Simulation summary

Neutral zirconium on the manganese site (Zr(Mn)) in ZrMnNa₂Se₄ (P2/m, #10) (32-site supercell) was studied in PBEsol+DMFT (remark: not the ground state), where its highest long-lived on-site d-electron moment in the paramagnetic (PM) phase equals 4.796 μB and its maximum instantaneous local moment of a d shell equals 4.818 μB. Within PBEsol+DMFT, a neutral vanadium monovacancy (v(V)) in Pt₂FeV (P4/mmm, #123) (32-site supercell) is found to have a highest long-lived on-site d-electron moment in the paramagnetic (PM) phase of 2.300 μB and a maximum instantaneous local moment of a d shell of 2.646 μB. Within PBEsol+DMFT, Pt2CoNiGa2 (P-1) is found to have a highest long-lived on-site d-electron moment in the paramagnetic (PM) phase of 1.046 μB, a maximum instantaneous local moment of a d shell of 1.638 μB and a quasiparticle mass enhancement of 2.604. Pd₄NiCoFe₄Mn₂ (Pmm2, #25) was studied in PBEsol+DMFT, where its highest long-lived on-site d-electron moment in the paramagnetic (PM) phase equals 3.631 μB and its maximum instantaneous local moment of a d shell equals 3.772 μB. Cs2NaTiF6 (Fm-3m) was studied in PBEsol+DMFT, where its highest long-lived on-site d-electron moment in the paramagnetic (PM) phase equals 0.975 μB and its maximum instantaneous local moment of a d shell equals 1.210 μB. NiPtBi2 (P-3m1) was studied in PBEsol+DMFT, where its highest long-lived on-site d-electron moment in the paramagnetic (PM) phase equals 0.093 μB, its maximum instantaneous local moment of a d shell equals 0.973 μB and its quasiparticle mass enhancement equals 1.214. A neutral oxygen monovacancy (V(O)) (next to 2 Ni and 1 Te) in NiTeO₄ (P1̄, #2) (36-site supercell) was studied in PBEsol+DMFT, where its highest long-lived on-site d-electron moment in the paramagnetic (PM) phase equals 1.877 μB and its maximum instantaneous local moment of a d shell equals 1.914 μB. The (11-20) surface of SrVZnF6 (P312) (5.4 Å film) was studied in PBEsol+DMFT, where its highest long-lived on-site d-electron moment in the paramagnetic (PM) phase equals 2.974 μB and its maximum instantaneous local moment of a d shell equals 3.004 μB. Within PBEsol+DMFT, rubidium copper trifluoride (P4/mbm, #127) is found to have a highest long-lived on-site d-electron moment in the paramagnetic (PM) phase of 0.959 μB and a maximum instantaneous local moment of a d shell of 0.982 μB. Ni₂Pt₄Fe₃ (C2/m, #12) was studied in PBEsol+DMFT, where its highest long-lived on-site d-electron moment in the paramagnetic (PM) phase equals 2.730 μB and its maximum instantaneous local moment of a d shell equals 2.911 μB. Within PBEsol+DMFT, a neutral nitrogen monovacancy (V(N)) in RuMn₂C₆N₆ (P3̄1m, #162) (30-site supercell) is found to have a highest long-lived on-site d-electron moment in the paramagnetic (PM) phase of 4.782 μB and a maximum instantaneous local moment of a d shell of 4.806 μB. Mo₂Ba₄SO₇ (C2/m, #12) was studied in PBEsol+DMFT, where its highest long-lived on-site d-electron moment in the paramagnetic (PM) phase equals 0.914 μB, its maximum instantaneous local moment of a d shell equals 1.901 μB and its quasiparticle mass enhancement equals 2.073. In2MnTeO8 (Cmmm) was studied in PBEsol+DMFT, where its highest long-lived on-site d-electron moment in the paramagnetic (PM) phase equals 3.000 μB and its maximum instantaneous local moment of a d shell equals 3.192 μB. PtVS₂Se₂ (C2/m, #12) was studied in PBEsol+DMFT, where its highest long-lived on-site d-electron moment in the paramagnetic (PM) phase equals 0.825 μB, its maximum instantaneous local moment of a d shell equals 1.959 μB and its quasiparticle mass enhancement equals 1.727. Within PBEsol+DMFT, a neutral Co vacancy (site 1 of 2) in IrCo6Pt (P-6m2) (24-atom cell) is found to have a highest long-lived on-site d-electron moment in the paramagnetic (PM) phase of 0.982 μB and a maximum instantaneous local moment of a d shell of 1.705 μB. Within PBEsol+DMFT, Fe2Pd8Al (C2/m) is found to have a highest long-lived on-site d-electron moment in the paramagnetic (PM) phase of 2.929 μB and a maximum instantaneous local moment of a d shell of 3.043 μB. FeCo4Ni4 (I4/mmm) was studied in PBEsol+DMFT, where its highest long-lived on-site d-electron moment in the paramagnetic (PM) phase equals 2.246 μB and its maximum instantaneous local moment of a d shell equals 2.599 μB. Within PBEsol+DMFT, the (110) surface of NiB (I41/amd) (6.2 Å film) is found to have a highest long-lived on-site d-electron moment in the paramagnetic (PM) phase of 0.058 μB, a maximum instantaneous local moment of a d shell of 1.073 μB and a quasiparticle mass enhancement of 1.204. Within PBEsol+DMFT, Ni₂CoRu₃ (Cm, #8) is found to have a highest long-lived on-site d-electron moment in the paramagnetic (PM) phase of 0.360 μB, a maximum instantaneous local moment of a d shell of 1.575 μB and a quasiparticle mass enhancement of 1.464. Neutral hydrogen at an interstitial site (Hᵢ) in MnCdBr₄ (R3̄m, #166) (24-site supercell) was studied in PBEsol+DMFT, where its highest long-lived on-site d-electron moment in the paramagnetic (PM) phase equals 4.879 μB and its maximum instantaneous local moment of a d shell equals 4.890 μB. Within PBEsol+DMFT, Al₂Mo (Cmcm, #63) is found to have a highest long-lived on-site d-electron moment in the paramagnetic (PM) phase of 0.063 μB, a maximum instantaneous local moment of a d shell of 1.688 μB and a quasiparticle mass enhancement of 1.113. Al₂TaTi₅C₄ (P3̄m1, #164) was studied in PBEsol+DMFT, where its highest long-lived on-site d-electron moment in the paramagnetic (PM) phase equals 0.064 μB and its maximum instantaneous local moment of a d shell equals 1.542 μB. Manganese-site iron (Fe(Mn)) in MnCa₂SbO₆ (P2₁/m, #11) (1/4 substitution) was studied in PBEsol+DMFT (remark: not the ground state), where its highest long-lived on-site d-electron moment in the paramagnetic (PM) phase equals 4.698 μB and its maximum instantaneous local moment of a d shell equals 4.729 μB. Within PBEsol+DMFT, the (0 0 1) facet of VTiGe (P4/nmm, #129) (7.0 Å thick film) is found to have a highest long-lived on-site d-electron moment in the paramagnetic (PM) phase of 0.647 μB, a maximum instantaneous local moment of a d shell of 1.875 μB and a quasiparticle mass enhancement of 1.567.